Relaxed structures from a DFT study of the reaction B-N + H2 → B-H + H-N of one molecule with one B-N bond in amorphous sp²-bonded BN

They can include metastable forms, forms that only their symmetry keeps from distorting, and reference structures, such as a clean host or a free molecule. Many lattices were held, and may come from another functional. Learned potentials proposed many of the starting structures, and made any amorphous part.

A cell of the film with the gas or its products, at a minimum along the reaction's path (66 B, 2 H and 66 N atoms), relaxed in r2SCAN+rVV10:
134
Lattice="10.9552 0.1116 -0.0539 0.1115 10.958 -0.0725 -0.0525 -0.0723 10.4392" pbc="T T T"
B 2.248 9.914 -0.038
B 9.695 10.382 0.022
N 8.107 5.573 0.166
B 4.779 6.76 0.245
B 8.7 6.98 0.217
N 9.942 0.863 0.293
B 3.921 1.907 0.299
H 1.818 3.918 0.285
B 5.752 0.158 0.428
N 3.305 6.946 0.353
N 10.162 7.152 0.478
B 0.381 0.633 0.588
N 6.677 3.519 0.592
B 6.779 5.045 0.59
N 5.606 5.861 1.083
B 10.88 8.244 1.086
N 10.144 9.549 1.194
N 7.71 1.315 1.333
N 2.66 10.085 1.337
B 9.164 1.294 1.408
B 2.484 6.968 1.498
N 3.293 1.645 1.592
B 7.373 2.762 1.599
N 1.312 7.984 1.581
B 2.358 0.582 1.725
N 5.906 10.913 1.838
N 0.948 0.957 1.851
B 7.225 0.144 2.055
B 1.857 9.257 2.186
B 5.187 5.754 2.525
B 9.59 9.735 2.523
N 3.032 6.242 2.621
N 9.676 1.539 2.73
B 3.133 2.535 2.722
N 8.164 10.122 2.672
N 2.236 3.723 2.845
B 3.183 4.8 2.799
B 0.144 1.485 2.889
N 7.931 3.238 2.859
N 4.57 4.503 3.004
B 5.302 10.282 2.981
B 7.414 9.06 3.316
N 5.776 6.73 3.468
N 6.01 9.168 3.533
B 8.623 2.163 3.585
N 1.738 9.62 3.607
N 8.065 7.841 3.733
B 5.177 8.018 3.724
N 10.248 9.075 3.685
N 4.085 10.728 3.736
B 1.189 3.546 3.813
B 7.199 6.659 3.755
B 2.85 7.07 3.812
N 4.003 2.322 3.87
B 4.924 3.446 3.892
B 7.308 4.101 3.859
B 3.203 9.588 3.944
N 0.674 2.188 4.029
B 9.505 7.878 3.981
N 3.752 8.223 3.987
N 7.818 5.416 4.145
B 4.419 1.065 4.363
N 10.11 6.628 4.43
B 0.608 9.169 4.375
N 6.211 3.376 4.525
B 0.502 6.025 4.457
N 1.712 6.859 4.578
N 0.62 4.582 4.661
N 8.085 1.785 4.923
B 6.618 2.073 4.984
B 8.925 5.879 4.988
N 5.567 1.099 5.333
B 0.127 1.875 5.29
N 10.26 0.849 5.668
B 1.652 7.601 5.839
N 0.828 8.784 5.808
B 8.838 1.046 5.947
B 0.359 4.178 6.011
N 0.442 2.803 6.32
N 8.818 6.016 6.387
B 5.177 1.116 6.73
H 2.516 4.048 6.701
B 10.821 0.3 6.874
B 10.811 8.864 6.867
N 3.366 4.536 6.96
B 10.159 6.311 6.951
N 2.145 6.939 7.036
B 3.317 5.993 7.109
N 0.046 5.002 7.157
N 8.316 0.667 7.317
N 4.278 2.141 7.322
B 4.477 3.641 7.261
N 10.659 7.518 7.444
N 10.298 10.068 7.36
B 8.016 5.686 7.53
N 4.568 6.57 7.457
B 0.773 2.325 7.597
N 5.776 4.293 7.58
B 5.735 5.75 7.642
N 5.893 0.281 7.711
N 0.787 0.91 7.734
N 4.68 9.152 7.941
B 7.067 1.117 7.985
N 6.952 6.516 8.042
B 1.059 6.962 7.985
B 9.097 10.564 8.016
B 7.004 3.674 8.18
N 8.206 4.427 8.304
B 4.777 7.764 8.302
N 3.016 0.156 8.441
B 3.548 1.553 8.425
B 5.692 10.137 8.43
B 0.128 4.408 8.453
B 3.458 9.707 8.474
N 6.903 2.334 8.742
N 0.971 3.255 8.676
B 1.578 0.303 8.752
B 6.711 7.173 9.312
N 1.208 6.703 9.395
N 2.602 8.888 9.36
N 8.794 9.981 9.352
N 10.3 5.126 9.473
N 3.098 2.367 9.613
B 8.881 4.861 9.555
N 5.315 7.376 9.601
B 1.925 3.183 9.746
B 2.382 7.5 9.807
B 7.591 9.289 9.843
N 6.316 10.055 9.816
B 6.208 2.382 10.015
B 10.919 6.31 10.005
N 1.263 10.846 9.958
N 7.711 7.864 10.155
N 5.192 1.386 10.381
